Simulation summary

Crystal, Case, Functional, Remark, ZPE-uncorrected reaction energy (electronic energies only) [eV], "Reaction free energy ΔG(T = 200 °C, p_i = 1 bar for each gas) [eV]", "Reaction free energy ΔG(T = 300 °C, p_i = 1 bar for each gas) [eV]", "Reaction free energy ΔG(T = 400 °C, p_i = 1 bar for each gas) [eV]"
reaction RhH(PF3)4(g) + SiCl4(g) + 3/2 H2(g) → RhSi(s) + 4 PF3(g) + 4 HCl(g), -, r²SCAN+rVV10//rev-vdW-DF2, "this method missed its lab check, putting depositions too far uphill", 4.23, 0.63, -0.06, -0.75
reaction TiCl4(g) + 13 AlH(CH3)2(g) → Al3Ti(s) + 6 Al(CH3)3(g) + 4 Al(CH3)2Cl(g) + 13/2 H2(g), -, rev-vdW-DF2, "this method missed its lab check, putting depositions too far uphill", -7.45, -7.43, -7.50, -7.55
reaction Ir(EtCp)(cod)(g) + 81/2 N2O(g) → Ir(s) + 15 CO2(g) + 81/2 N2(g) + 21/2 H2O(g), "cod: 1,5-cyclooctadiene", RPBE//rev-vdW-DF2, "this method missed its lab check, putting depositions too far uphill", -99.00, -118.71, -122.42, -126.21
reaction Ru(PhEt)(chd)(g) → Ru(s) + cyclo[C(CHCH2)CHCHCHCHCH](g) + C6H6(g) + 2 H2(g), "PhEt: ethylbenzene, chd: 1,3-cyclohexadiene", optB88-vdW//rev-vdW-DF2, "this method missed its lab check, putting depositions too far uphill", 0.26, -2.29, -2.73, -3.16
reaction 27/2 Mo3Si(s) + Mo((CH3)3CN)2(N(CH3)2)2(g) → 7/2 Mo5Si3(s) + Si3N4(s) + 12 Mo2C(s) + 15 H2(g), -, RPBE//rev-vdW-DF2, "this method missed its lab check, putting depositions too far uphill", 0.75, -10.21, -11.78, -13.39
reaction NbBr5(g) + Si2Cl6(g) + 11/2 H2(g) → NbSi2(s) + 5 HBr(g) + 6 HCl(g), -, RPBE//rev-vdW-DF2, "this method missed its lab check, putting depositions too far uphill", 5.84, 3.24, 2.72, 2.21
reaction Rh(hfac)(CO)2(g) + 8/7 (CH3)3CNH2(g) → Rh(s) + 45/14 C2H2(g) + 8/7 HCN(g) + 4 CO(g) + 6 HF(g), hfac: hexafluoroacetylacetonate, rev-vdW-DF2, "this method missed its lab check, putting depositions too far uphill", 12.09, 2.06, 0.18, -1.69
the reaction Mo(CH2CHCHCH2)3(g) + 6 HCHO(g) → Mo(s) + 6 C2H2(g) + 6 CO(g) + 9 H2(g), -, RPBE//rev-vdW-DF2, "this method missed its lab check, putting depositions too far uphill", 13.43, 1.74, -0.26, -2.28
reaction 2 Ru(tmm)(CO)3(g) + 3 SiH4(g) → Ru2Si3(s) + 4 C2H2(g) + 6 CO(g) + 8 H2(g), tmm: trimethylenemethane, optB88-vdW//rev-vdW-DF2, "this method missed its lab check, putting depositions too far uphill", 10.52, 0.84, -0.92, -2.69
reaction Ir(Me-amd)(CO)2(g) + SiH2Cl2(g) → IrSi(s) + 1/2 CH3CHNCH3(g) + 1/2 CH3NCCH2(g) + CH2NH(g) + 2 CO(g) + 2 HCl(g), "Me-amd: N,N'-dimethylacetamidinate", optB88-vdW//rev-vdW-DF2, "this method missed its lab check, putting depositions too far uphill", 3.33, 0.37, -0.19, -0.74
reaction Ti(N(CH3)2)3Cp(g) + 3 SiH3Cl(g) → TiSi2(s) + SiHCl3(g) + 3 CH3NCH2(g) + 5/2 C2H4(g) + 3 H2(g), -, r²SCAN+rVV10//rev-vdW-DF2, "this method missed its lab check, putting depositions too far uphill", 4.14, 0.11, -0.67, -1.44
"reaction of gaseous MoCl₅ with 13/2 SiH₂I₂(g) to give solid MoSi₂, 5/4 SiCl₄(g), 13/4 SiI₄(g) and 13/2 H₂(g)", -, RPBE//rev-vdW-DF2, "this method missed its lab check, putting depositions too far uphill", -3.92, -5.05, -5.24, -5.45
reaction 51/13 Al3Ta(s) + Ta(N(CH3)2)5(g) → 22/13 Al4C3(s) + 5 AlN(s) + 64/13 TaC(s) + 15 H2(g), -, RPBE//rev-vdW-DF2, "this method missed its lab check, putting depositions too far uphill", -8.37, -19.08, -20.59, -22.15
the reaction 2 Ta(CH3O)5(g) + 11 [Al(CH3)2Cl]2(g) → Ta2Al(s) + 10 Al(CH3O)(CH3)2(g) + 11 Al(CH3)Cl2(g) + 13 CH3(g), -, rev-vdW-DF2, "this method missed its lab check, putting depositions too far uphill", 37.84, 19.29, 15.84, 12.43
the reaction 3 [AlCl3]2(g) + 1/2 [ScI3]2(g) + 6 H2(g) → Al3Sc(s) + 3 AlCl2I(g) + 12 HCl(g), -, r²SCAN+rVV10//rev-vdW-DF2, "this method missed its lab check, putting depositions too far uphill", 17.32, 13.09, 12.25, 11.41
reaction WOF4(g) + 5 SiH3Cl(g) → WSi2(s) + 2 SiF2(g) + SiO(g) + 5 H2(g) + 5 HCl(g), -, RPBE//rev-vdW-DF2, "this method missed its lab check, putting depositions too far uphill", 4.15, -0.29, -1.14, -1.99